La2Co3NiSi4 [P-4m2] was studied in PBEsol+DMFT, where its largest long-lived d-shell local moment in the paramagnetic state equals 0.480 Bohr magnetons and its largest instantaneous d-electron local moment equals 1.449 Bohr magnetons. FeIrPt6 [I4/mmm] was studied in PBEsol+DMFT, where its largest long-lived d-shell local moment in the paramagnetic state equals 2.821 Bohr magnetons and its largest instantaneous d-electron local moment equals 2.995 Bohr magnetons. Within PBEsol+DMFT, Ru2AuAl3 [P4/mmm] is found to have a largest long-lived d-shell local moment in the paramagnetic state of 0.000 Bohr magnetons, a largest instantaneous d-electron local moment of 1.357 Bohr magnetons and a quasiparticle mass renormalization of 1.076. FePd5 [Cmmm] was studied in PBEsol+DMFT, where its largest long-lived d-shell local moment in the paramagnetic state equals 3.042 Bohr magnetons and its largest instantaneous d-electron local moment equals 3.144 Bohr magnetons.